Computed values

| Compound | Space group | Case | Functional | Result | measured |
|---|---|---|---|---|---|
| NaScAg2Cl6 | R3 | under biaxial strain of +1.5% in the (0001) plane, other dimensions fixed | HSE06 | calculated Eg (direct) 4.452 eV | - |
| Zr3N4 | C2/m | - | HSE06 | calculated Eg (direct) 1.706 eV | Zr3N4 (cubic (c-Zr3N4), I-43d): band gap 1.6 eV |
| K4Au4Se2TeS | Imm2 | - | HISS | calculated Eg (direct) 3.323 eV; hole eff. mass (directional harmonic avg.) 0.772 mₑ | - |
| Y2Ge2O7 | C2/m | +2% biaxial strain in the (001) plane | MVS | calculated Eg (direct) 5.048 eV | - |
| InHBr | Immm | - | HSE06 | calculated Eg (direct) 2.184 eV | - |
| rocksalt CdS | - | uniaxial strain ε = +1% along [110] | r2SCAN | calculated Eg (direct) 2.234 eV | unstrained CdS (P63mc): band gap 2.42 eV (bulk) |
| Zn2Al3InO8 | R-3m | - | r2SCAN | calculated Eg (direct) 3.631 eV | - |
| SrCaAsBr | R3m | - | HSE06 | calculated Eg (direct) 2.158 eV; hole eff. mass (directional harmonic avg.) 0.614 mₑ | - |
| Cs3RbPd2Te4 | C2 | - | revPBE0 | calculated Eg (direct) 2.234 eV | - |
| GaNbO4 | F-43m | uniaxial strain ε = -0.75% along [110] | PBEsol | calculated Eg (direct) 5.114 eV | - |
| Rb2CsKAg4S4 | C2/m | - | LDA | calculated Eg (direct) 0.327 eV | - |
| AgAlO2 | I-42d | - | r2SCAN | calculated Eg (direct) 1.431 eV | - |
| Ba2GaSbO6 | Fm-3m | - | LDA | calculated Eg (direct) 0.320 eV | - |
| Bi2OSe2 | C2/m | on the lattice of Bi2OS2 | DD-r2SCANH | calculated Eg (direct) 1.422 eV | - |
| Sr2CAs2ClBr | Cm | - | mTASK | calculated Eg (direct) 2.091 eV | - |
| SbGaSO6 | P312 | - | r2SCAN0 | calculated Eg (direct) 3.583 eV | - |
| GaAl2P2As | P3m1 | +0.75% (0001) biaxial strain | PBEsol | calculated Eg (direct) 1.432 eV | - |
| Cd3Hg3S4Se2 | P3m1 | - | N12-SX | calculated Eg (direct) 0.544 eV | - |
| YAl2CNO | R-3m | in the ScAl2CNO lattice | HISS | calculated Eg (direct) 2.146 eV | - |
| GeSi2 | P-3m1 | +0.5% (0001) biaxial strain | GFN1-xTB (tight binding) | calculated Eg (direct) 0.775 eV | - |
| Cs2LiAlCl6 | Fm-3m | at 0.5 GPa | HSE06 | calculated Eg (direct) 5.336 eV | - |
| SnSi3 | P3m1 | at 4 GPa | r2SCANh | calculated Eg (direct) 0.926 eV | - |
| SiCN2 | Pmn21 | - | r2SCAN | calculated Eg (direct) 2.671 eV | - |
| Ag3TaSSe3 | R3m | -1.5% (0001) biaxial strain | r2SCAN | calculated Eg (direct) 2.351 eV | - |